{"formula": "initially bare RuAl(110), after adsorbing 4.0 S per nm²", "case": "1.00 nm² cell", "xc": "r2SCAN+rVV10", "remark": "r2SCAN+rVV10's magnetism here may be an artefact; this method missed its lab check on level shifts", "E_vac − EF [eV]": 5.22, "work function shift with respect to the unmodified surface [eV]": 0.39}
{"formula": "Cl-covered Mo(110) at a coverage of 7.2 Cl atoms/nm², starting from the clean surface", "case": "0.84 nm² supercell", "xc": "rev-vdW-DF2//r2SCAN+rVV10", "remark": "r2SCAN+rVV10 missed its lab check on level shifts", "E_vac − EF [eV]": 4.67, "work function shift with respect to the unmodified surface [eV]": -0.10}
{"formula": "aluminum (Al)", "sg": "Fm-3m", "case": "free-standing wire, 0.46 nm across and running along [110],, periodic cell containing 3 atoms", "xc": "RPBE on rescaled r2SCAN geometries", "remark": "this method missed its lab check on elements' work functions", "electron work function [eV]": 4.38}
{"formula": "adsorbed SiH3 on the (0001) surface of ruthenium", "case": "supercell area of 1.02 nm²", "xc": "rev-vdW-DF2", "remark": "at best metastable in rev-vdW-DF2", "work function Φ at 2.0 nm⁻² [eV]": 4.74, "average Bader charge per adsorbate at a coverage of 2.0 nm⁻² [e]": 0.26, "work function Φ at 2.9 nm⁻² [eV]": 4.56, "average Bader charge per adsorbate at a coverage of 2.9 nm⁻² [e]": 0.20, "work function Φ at 3.9 nm⁻² [eV]": 4.43, "average Bader charge per adsorbate at a coverage of 3.9 nm⁻² [e]": 0.27}
{"formula": "pristine TiN(100)", "case": "inhibitor layer of butyltrihydroxysilane (bound by Si(nBu)(OH)3 → SiC4H11O3* + ½ H2), 0.6 molecules per nm² in a 1.78 nm² surface cell", "xc": "r2SCAN+rVV10", "remark": "its electronic state is in doubt", "work function φ [eV]": 2.88}
{"formula": "I-covered Cu(110) at a coverage of 1.4 I atoms/nm², starting from the clean surface", "case": "0.72 nm² supercell", "xc": "RPBE//r2SCAN+rVV10", "remark": "r2SCAN+rVV10 missed its lab check on level shifts", "E_vac − EF [eV]": 4.24, "work function shift with respect to the unmodified surface [eV]": -0.06}
{"formula": "Co overlayer of adatoms on Si-terminated CoSi2(111)", "case": "supercell area of 1.12 nm²", "xc": "rev-vdW-DF2", "remark": "the surface itself rearranges", "work function Φ at 23.3 nm⁻² [eV]": 4.91, "average Bader charge per adsorbate at a coverage of 23.3 nm⁻² [e]": -0.13}
{"formula": "adlayer of C6H6 on the Si termination of C54-structured TiSi2(111)", "case": "supercell area of 1.82 nm²", "xc": "rev-vdW-DF2", "remark": "at best metastable in rev-vdW-DF2; a forced packing, past saturation; lies above a mixture of thinner and denser layers in rev-vdW-DF2", "work function Φ at 3.9 nm⁻² [eV]": 3.69, "average Bader charge per adsorbate at a coverage of 3.9 nm⁻² [e]": -1.05}
{"formula": "Si adatom overlayer on W(110)", "case": "supercell area of 1.14 nm²", "xc": "rev-vdW-DF2", "work function Φ at 0.9 nm⁻² [eV]": 5.03, "average Bader charge per adsorbate at a coverage of 0.9 nm⁻² [e]": -0.27, "work function Φ at 2.6 nm⁻² [eV]": 5.06, "average Bader charge per adsorbate at a coverage of 2.6 nm⁻² [e]": -0.27, "work function Φ at 5.3 nm⁻² [eV]": 5.11, "average Bader charge per adsorbate at a coverage of 5.3 nm⁻² [e]": -0.22}
{"formula": "bare Ir(111) surface", "case": "0.76 nm² supercell", "xc": "RPBE//r2SCAN+rVV10", "E_vac − EF [eV]": 5.36}
{"formula": "adsorbed AlCl on the (111) surface of rhodium", "case": "supercell area of 1.01 nm²", "xc": "rev-vdW-DF2", "remark": "lies above a mixture of thinner and denser layers in rev-vdW-DF2", "work function Φ at 7.0 nm⁻² [eV]": 5.02, "average Bader charge per adsorbate at a coverage of 7.0 nm⁻² [e]": 1.14}
{"formula": "NiSi", "sg": "Pnma", "case": "free-standing 1.34 nm thick (010) film, 8 atomic layers", "xc": "RPBE on rescaled r2SCAN geometries", "remark": "this method missed its lab check on elements' work functions", "electron work function [eV]": 4.64}
{"formula": "NbSi2", "sg": "P6222", "case": "free-standing 0.37 nm thick (10-10) film, 5 atomic layers, both faces Si-terminated and cut 0.66 Å above the next Si layer", "xc": "r²SCAN", "remark": "this method missed its lab check on elements' work functions", "electron work function [eV]": 4.56}
{"formula": "adlayer of atomic Si on Si-terminated TiSi(210) (axes b < c < a)", "case": "supercell area of 0.97 nm²", "xc": "rev-vdW-DF2", "work function Φ at 16.4 nm⁻² [eV]": 4.58, "average Bader charge per adsorbate at a coverage of 16.4 nm⁻² [e]": -0.13}
{"formula": "Ru2Si", "sg": "Pnma", "case": "free-standing 0.62 nm thick (001) film, 10 atomic layers, both faces Si-terminated and cut 0.24 Å above the next Ru layer", "xc": "PBEsol on rescaled r2SCAN geometries", "remark": "this method missed its lab check on elements' work functions", "electron work function [eV]": 4.55}
{"formula": "niobium (Nb)", "sg": "Im-3m", "case": "free-standing wire, 0.65 nm across and running along [100],, periodic cell containing 6 atoms", "xc": "r²SCAN", "remark": "this method missed its lab check on elements' work functions; magnetic here, unlike the bulk, perhaps spuriously", "electron work function [eV]": 3.51}
{"formula": "gold (Au)", "sg": "Fm-3m", "case": "self-supporting film (orientation (111), thickness 0.71 nm), thickness of 3 atomic planes", "xc": "RPBE on rescaled r2SCAN geometries", "remark": "this method missed its lab check on elements' work functions", "electron work function [eV]": 5.09}
{"formula": "H-covered Ni(111) at a coverage of 4.8 H atoms/nm², starting from the clean surface", "case": "0.62 nm² supercell", "xc": "rev-vdW-DF2//r2SCAN+rVV10", "remark": "its electronic state is in doubt; r2SCAN+rVV10 missed its lab check on level shifts", "E_vac − EF [eV]": 5.37, "work function shift with respect to the unmodified surface [eV]": 0.03}
{"formula": "Cl overlayer of adatoms on Si-terminated Mo5Si3(110)", "case": "supercell area of 1.01 nm²", "xc": "rev-vdW-DF2", "remark": "the surface itself rearranges", "work function Φ at 14.9 nm⁻² [eV]": 5.72, "average Bader charge per adsorbate at a coverage of 14.9 nm⁻² [e]": -0.61}
{"formula": "an adlayer of CH on Si-terminated tetragonal WSi2(112)", "case": "1.24 nm² cell", "xc": "rev-vdW-DF2", "work function Φ at 0.8 nm⁻² [eV]": 4.48, "average Bader charge per adsorbate at a coverage of 0.8 nm⁻² [e]": -1.68, "work function Φ at 3.2 nm⁻² [eV]": 4.17, "average Bader charge per adsorbate at a coverage of 3.2 nm⁻² [e]": -1.70, "work function Φ at 9.6 nm⁻² [eV]": 3.33, "average Bader charge per adsorbate at a coverage of 9.6 nm⁻² [e]": -1.80}
{"formula": "pseudomorphic Al on Os(0001)", "case": "2 monolayers", "xc": "r2SCAN+rVV10", "work function, φ [eV]": 3.76, "shortest distance between the first layer and substrate Os atoms [angstrom]": 2.62, "net atomic charge from Bader analysis, per first-layer atom [e]": 1.30, "magnitude of the Hirshfeld spin moment per top-layer atom [μ_B]": 0.00}
{"formula": "NiAl", "sg": "Pm-3m", "case": "free-standing 0.47 nm diameter [110] nanowire, 6 atoms per repeat, as Al3Ni3", "xc": "PBEsol on rescaled r2SCAN geometries", "remark": "this method missed its lab check on elements' work functions", "electron work function [eV]": 4.11}
{"formula": "one molybdenum atom on a free-standing graphene sheet with a 21.8° tilt boundary of 5- and 7-membered carbon rings", "case": "adsorption site, 96-atom periodic sheet", "xc": "r2SCAN+rVV10", "Φ (atom side) [eV]": 4.07}
{"formula": "adlayer of acac on Ni-terminated δ-Ni2Si(100) (axes b < a < c)", "case": "1.57 nm² cell, acac: acetylacetonate", "xc": "rev-vdW-DF2", "remark": "lies above a mixture of thinner and denser layers in rev-vdW-DF2", "work function Φ at 2.5 nm⁻² [eV]": 3.84, "average Bader charge per adsorbate at a coverage of 2.5 nm⁻² [e]": -0.99}
{"formula": "adlayer of dmap on Si-terminated NiSi2(111)", "case": "1.54 nm² cell, dmap: 1-dimethylamino-2-propoxide", "xc": "rev-vdW-DF2", "remark": "the surface itself rearranges; a forced packing, past saturation", "work function Φ at 5.2 nm⁻² [eV]": 2.99, "average Bader charge per adsorbate at a coverage of 5.2 nm⁻² [e]": -0.83, "work function Φ at 5.9 nm⁻² [eV]": 2.23, "average Bader charge per adsorbate at a coverage of 5.9 nm⁻² [e]": -0.83}
{"formula": "adlayer of TiCp on Al-terminated γ-TiAl(110)", "case": "supercell area of 1.83 nm²", "xc": "rev-vdW-DF2", "remark": "the program warned about an electronic state", "work function Φ at 0.5 nm⁻² [eV]": 4.14, "average Bader charge per adsorbate at a coverage of 0.5 nm⁻² [e]": 0.47, "work function Φ at 1.1 nm⁻² [eV]": 4.08, "average Bader charge per adsorbate at a coverage of 1.1 nm⁻² [e]": 0.45, "work function Φ at 1.6 nm⁻² [eV]": 3.98, "average Bader charge per adsorbate at a coverage of 1.6 nm⁻² [e]": 0.42}
{"formula": "IrAl", "sg": "Pm-3m", "case": "self-supporting film (orientation (110), thickness 1.06 nm), thickness of 5 atomic planes", "xc": "PBEsol on rescaled r2SCAN geometries", "remark": "this method missed its lab check on elements' work functions", "electron work function [eV]": 5.12}
{"formula": "pseudomorphic Re film on monolayer MoS2", "case": "2 atomic layers thick", "xc": "r2SCAN+rVV10", "work function, φ [eV]": 4.84, "shortest distance between the first layer and substrate S atoms [angstrom]": 2.43, "net atomic charge from Bader analysis, per first-layer atom [e]": 0.23, "magnitude of the Hirshfeld spin moment per top-layer atom [μ_B]": 0.00, "surface-layer d-band centre with respect to the Fermi level [eV]": -1.31}
{"formula": "layer of C adatoms on the N-terminated ε-TaN(10-11) surface", "case": "supercell area of 1.12 nm²", "xc": "rev-vdW-DF2", "remark": "the surface itself rearranges", "work function Φ at 11.6 nm⁻² [eV]": 5.85, "average Bader charge per adsorbate at a coverage of 11.6 nm⁻² [e]": -0.39}
{"formula": "pseudomorphic W on Zr(0001)", "case": "3 monolayers", "xc": "r2SCAN+rVV10", "remark": "the slab's magnetism may be an artefact", "work function, φ [eV]": 4.18, "shortest distance between the first layer and substrate Zr atoms [angstrom]": 2.85, "magnitude of the Hirshfeld spin moment per top-layer atom [μ_B]": 0.00, "surface-layer d-band centre with respect to the Fermi level [eV]": 0.18}
{"formula": "Ni lattice-matched in-plane to an Ru(0001) substrate", "case": "3 atomic layers thick", "xc": "r2SCAN+rVV10", "work function, φ [eV]": 4.45, "shortest distance between the first layer and substrate Ru atoms [angstrom]": 2.56, "net atomic charge from Bader analysis, per first-layer atom [e]": 0.00, "magnitude of the Hirshfeld spin moment per top-layer atom [μ_B]": 0.89, "surface-layer d-band centre with respect to the Fermi level [eV]": -1.63}
{"formula": "atomic I overlayer on Si-terminated PtSi(011), with axes b < a < c", "case": "supercell area of 1.58 nm²", "xc": "rev-vdW-DF2", "remark": "at best metastable in rev-vdW-DF2; lies above a mixture of thinner and denser layers in rev-vdW-DF2", "work function Φ at 8.2 nm⁻² [eV]": 4.89, "average Bader charge per adsorbate at a coverage of 8.2 nm⁻² [e]": -0.25}